Simulation summary

PBEsol gives Sr₂RuAlO₆ (Fm3̄m) ((001) biaxial strain, ε = +0.5%) (remark: not the ground state) a lowest optical-branch frequency at the BZ center (negative for an imaginary mode) of -29.96 1/cm. r²SCAN gives Ca₂Y₄SO₇ (R3m) a lowest optical-branch frequency at the BZ center (negative for an imaginary mode) of 76.68 1/cm, a direction-averaged optical dielectric constant of 3.766, an isotropically averaged refractive index n(λ → ∞) of 1.940 and a Δn (ne − no) of 0.021. r²SCAN predicts that MgIr₃ (Imm2) (external pressure of 3 GPa) has a lowest optical-branch frequency at the BZ center (negative for an imaginary mode) of 122.2 1/cm. r²SCAN predicts that ScLaPt₂Al₂ (P3̄m1) (external pressure of 12 GPa) has a lowest optical-branch frequency at the BZ center (negative for an imaginary mode) of 85.65 1/cm. r²SCAN predicts that In4P3Bi (Amm2) (on the lattice of In4As3Bi) has a lowest optical-branch frequency at the BZ center (negative for an imaginary mode) of 32.98 1/cm. EAM (force field) predicts that PtAgCu₂ (Cmmm) (remark: doubtful: it relaxed to a cell whose proportions differ from the given one's by over 8%) has a lowest optical-branch frequency at the BZ center (negative for an imaginary mode) of 29.54 1/cm. PBEsol gives Mo₃Rh (Fm3̄m) a lowest optical-branch frequency at the BZ center (negative for an imaginary mode) of -115.0 1/cm. HSE06 gives RbIF (I4/mmm) a lowest optical-branch frequency at the BZ center (negative for an imaginary mode) of 41.15 1/cm. r²SCAN predicts that CuCd₂GaSe₄ (I4̄) has a lowest optical-branch frequency at the BZ center (negative for an imaginary mode) of 48.47 1/cm. PBEsol predicts that Ba2Bi3 (Immm) (-1% biaxial strain in the (001) plane) has a lowest optical-branch frequency at the BZ center (negative for an imaginary mode) of 35.53 1/cm. HSE12s gives TaNiSi (F-43m) (at 15 GPa) a lowest optical-branch frequency at the BZ center (negative for an imaginary mode) of 270.2 1/cm. r²SCAN+rVV10 gives WTlOBr₄ (C2/m) (under biaxial strain of +1.6% in the (100) plane, other dimensions fixed) a lowest optical-branch frequency at the BZ center (negative for an imaginary mode) of -118.9 1/cm. PET-OMat-S (machine-learned potential) predicts that Ta₂NbSi₆ (C222) has a lowest optical-branch frequency at the BZ center (negative for an imaginary mode) of 113.9 1/cm. PBEsol predicts that Ta₂VSi₂Ge (Cmmm) has a lowest optical-branch frequency at the BZ center (negative for an imaginary mode) of -97.19 1/cm. PBEsol predicts that LaAg2Al2 (I4/mmm) has a lowest optical-branch frequency at the BZ center (negative for an imaginary mode) of 58.66 1/cm. HSE06+D3(BJ) predicts that Ti₂NbTe₂ (I4/mmm) has a lowest optical-branch frequency at the BZ center (negative for an imaginary mode) of 78.67 1/cm. r²SCAN gives Ta3Rh (Fm-3m) a lowest optical-branch frequency at the BZ center (negative for an imaginary mode) of 152.5 1/cm. MACE-MPA-0 (machine-learned potential) predicts that SrAg₂GaGe (I4mm) has a lowest optical-branch frequency at the BZ center (negative for an imaginary mode) of 53.00 1/cm. r²SCAN gives NaAlH₄ (Cmcm) (remark: doubtful: two programs disagree under PBEsol) a lowest optical-branch frequency at the BZ center (negative for an imaginary mode) of 46.62 1/cm. PET-OMat-S (machine-learned potential) gives Lu4SnC2As (P-6m2) a lowest optical-branch frequency at the BZ center (negative for an imaginary mode) of 40.09 1/cm. r²SCAN predicts that Na₂TaBiO₆ (R3) (external pressure of 4 GPa) has a lowest optical-branch frequency at the BZ center (negative for an imaginary mode) of 65.96 1/cm, a direction-averaged optical dielectric constant of 4.944, an isotropically averaged refractive index n(λ → ∞) of 2.223 and a Δn (ne − no) of 0.020. PET-OMat-S (machine-learned potential) predicts that AgCuHgSnS4 (I-4) has a lowest optical-branch frequency at the BZ center (negative for an imaginary mode) of 33.31 1/cm, a lattice thermal conductivity at room temperature, averaged over x, y and z of 1.125 W/m·K, a κph(300 K) perpendicular to the c axis of 1.221 W/m·K, a c-axis lattice thermal conductivity at room temperature of 0.932 W/m·K and a κl,avg (300 K, no isotope scattering) of 1.128 W/m·K. LDA predicts that SBr (Aea2) (external pressure of 6 GPa) (remark: doubtful: it relaxed to a cell whose proportions differ from the given one's by over 8%) has a lowest optical-branch frequency at the BZ center (negative for an imaginary mode) of 53.96 1/cm. PBEsol+D3 predicts that SeICl (P1) has a lowest optical-branch frequency at the BZ center (negative for an imaginary mode) of 47.67 1/cm.